Simulation summary

| crystal | space group | case | theory | computed minimum direct energy gap [eV] |
|---|---|---|---|---|
| SrCaMg₄O₆ | C2/m, monoclinic | +0.5% biaxial strain in the (001) plane | r2SCAN | 4.045 |
| PbSn₂S₃ | P3̄m1, trigonal | on the lattice of PbSn2Se3 | HSEsol | 0.269 |